Task: estimate the GGA-PBEsol result for the step running along the [-12-10] direction on the (10-10) facet of Ru in P6₃/mmc (unreconstructed, terrace ending in a close pair of planes, one layer high, from the vicinal (30-31) surface with terraces 12.7 Å wide, lowest-energy edge termination in PBEsol, whose least coordinated atom is Ru with 8 neighbours) (remark: such dipoles came out smaller than the few measured ones).
Answer: step dipole moment per period (positive if it lowers the work function) -0.031 D

Q: What does r2SCAN+rVV10 give for antipolar Pbca-HfO₂ with 25% Zr on the cation sublattice and sequential dopant filling of adjacent (010) cation planes (indexed in the polar cell) (stress-free, Hf24Zr8O64 cell) (remark: not checked against measurements)?
A: The energy relative to the polar Pca21 phase is -18.3 meV per formula unit.

Q: What does HSE06-D3(BJ)//r2SCAN+rVV10 give for the reaction [C4H11O3Si]* + Ru(tmm)(CO)3 → [C4H11O3Si]Ru(tmm)(CO)2* + CO (Ru(tmm)(CO)3 = tricarbonyl(trimethylenemethane)ruthenium) at a full inhibitor layer of butyltrihydroxysilane (bound by Si(nBu)(OH)3 → SiC4H11O3* + H*; 2.8 per nm²), less one molecule per cell, on methylated amorphous SiO2 (a model of SiOCH), with 2.8 Si-CH3 and 1.4 OH per nm² (1.45 nm² cell) (remark: not checked against measurements; an unconfirmed saddle; one patch of a glass that a learned potential made; the slab may have a lower form)?
A: The transition-state energy (relative to the separated reactants) is 1.25 eV and the activation barrier (from the adsorbed state) is 2.06 eV.

Q: What does DD-r2SCAN give for Cr on Si's site in 4H-SiC in P63mc (in its lowest form at each charge) (remark: not checked against measurements)?
A: The relaxation volume (charge -1, Fermi level at the valence band top) is 5.2 Å³, the relaxation volume (charge -1, Fermi level at the conduction band bottom) is 4.8 Å³, the slope of the formation energy with tensile biaxial strain in the (001) plane (charge -1, Fermi level at the valence band top) is -150 meV/%, the slope of the formation energy with tensile strain under uniaxial stress along [100] (charge -1, Fermi level at the valence band top, minimum over orientations) is -93 meV/% and the slope of the formation energy with tensile strain under uniaxial stress along [100] (charge -1, Fermi level at the valence band top, maximum over orientations) is -43 meV/%.

Q: What does r2SCAN+rVV10 give for the reaction Si-CH3 + NH3 → Si-NH2 + CH4 of one molecule with one Si-CH3 bond in organosilicate glass (SiCOH) with CH3/Si = 1/3 (Si₃₀C₁₀O₅₅H₃₀ model) (at one 1.83 Å bond picked as typical, with the attacked Si bonded to 3 O and 1 C, and the leaving C to 3 H and 1 Si at angles of 108°, 112° and 113° to the bond) (remark: not checked against measurements; the glass is a bond-switching model)?
A: The energy of the molecule beside the bond before it reacts (relative to the free gas and the empty glass) is -0.29 eV.

Task: estimate the CCSD(T)//ωB97X-D3(BJ) result for the gas-phase dissociative ionization e⁻ + InH3(SMe2) → InH2(SMe2)⁺ + H + 2 e⁻ (remark: not checked against measurements).
Answer: thermochemical threshold energy at 0 K 8.72 eV

Task: estimate the HSE result for interstitial C in beta-Si3N4 in P63/m (charge -1, spin 1/2, about Cs symmetry, nucleus: N with 1 C at 1.47 Å and 1 Si at 1.90 Å, part of the defect and with the most spin).
Answer: net p spin on the atom (in its PAW sphere) 0.529 electrons

Task: estimate the ωB97M-V//ωB97X-D3(BJ) result for the gas-phase dissociative ionization e⁻ + BH2(NEt2) → BH2 + NEt2⁺ (rearranged) + 2 e⁻ (remark: not checked against measurements).
Answer: thermochemical threshold energy at 0 K 10.72 eV